PBEsol run on rhombohedral GaInP2 [R-3m, No. 166], Ga_{P} (q = 0), supercell size: 28 atoms, reference: pure elements finished: formation enthalpy = -0.06 eV
PBEsol run on cubic Zn2NiLi [Fm-3m, No. 225], W_{Li}, 12.5% W doping finished: electronic DOS in a window of about ±0.4 eV centered on the Fermi energy = 0.448 states/eV per atom
PBE run on GeSe2 [Fdd2], Ga substituting for Ge (site 1 of 2), 1 in 12 finished: calculated widest gap in the density of states around EF = 1.375 eV, calculated occupied-unoccupied gap = 0.000 eV [measured: undoped GeSe2 (amorphous): optical gap 2.18 eV (298 K, Tauc gap)]
PBE+D3(BJ) run on Ti2Se3Te [P3m1] finished: electronic DOS in a window of about ±0.4 eV centered on the Fermi energy = 0.601 states/eV per atom
WC run on rhombohedral NbTaLi2O6 [R-3, No. 148] finished: electron band mass = 0.61 m₀
PET-MAD-S 1.6 (machine-learned potential) run on In4Al4P4Sb3As [R3m] finished: bulk modulus B = 59 GPa
PET-OMat-S (machine-learned potential) run on monoclinic Ge3Si6C [Cm, No. 8] finished: VRH shear modulus G = 61.48 GPa, Hill Young's modulus EH = 149.4 GPa, Poisson's ratio from the Hill-averaged bulk and shear moduli = 0.215, Vickers hardness (empirical model) = 9.284 GPa, longitudinal sound velocity vl (polycrystalline) = 6.996 km/s, transverse sound velocity vt of the polycrystalline aggregate = 4.217 km/s
r2SCAN+rVV10 run on cubic Ru3Sb [Pm-3m, No. 221] finished: electronic DOS in a window of about ±0.4 eV centered on the Fermi energy = 1.528 states/eV per atom
PBE run on rock-salt CsCl [Fm-3m], (001) surface, 10.6 Å film finished: electron affinity = 1.15 eV
PBEsol run on Y2C2IBr, V_{Y} (q = 0) (site 1 of 2) in a sheet, supercell of 24 atoms finished: electronic DOS in a window of about ±0.4 eV centered on the Fermi energy = 0.226 states/eV per atom
SCAN run on RbKS3 [Cmc21], (100) surface, 11.0 Å film (remark: doubtful: it includes the strain energy of another functional's geometry) finished: E_surf = 0.31 J m-2
HSE06@PBE run on trigonal AlGa2P2As(11-20) surface [P3m1, No. 156], 5.9 Å slab finished: calculated smallest direct gap = 1.269 eV